Computed values

1. hydroxylated β-Ga2O3(010), with 5.8 terminal OH and 5.8 bridging OH per nm², N atom (in H3N2; bonded to 2 H and N; accepting an H bond from O, donating an H bond to O) of the adsorbed product of the step OH* + N2H4 → NHNH2* + H2O, coverage 0.73 per nm²: r²SCAN+rVV10 (remark: the product may have lower forms) length of the shortest nitrogen–hydrogen bond 1.01 Å, d_max(N–H) 1.02 Å, interatomic distance between bonded N atoms 1.46 Å, H···A distance as acceptor A in O–H···A 2.33 Å, H···A contact length of the donated hydrogen bond (A = O) 2.21 Å, height above the topmost non-hydrogen atom of the adsorbate-free surface 0.9 Å
2. pristine AlN (10-10) facet, N atom (bonded to 2 H and N, and to Al of the surface; donating an H bond to N; one of 2 alike) of intact adsorbed N2H4, coverage = 1.08/nm2: r²SCAN+rVV10 length of the shortest nitrogen–hydrogen bond 1.02 Å, d_max(N–H) 1.06 Å, interatomic distance between bonded N atoms 1.49 Å, N(adsorbate)-Al(surface) bond distance 2.08 Å, H···A contact length of the donated hydrogen bond (A = N) 1.87 Å, height above the topmost non-hydrogen atom of the adsorbate-free surface 1.6 Å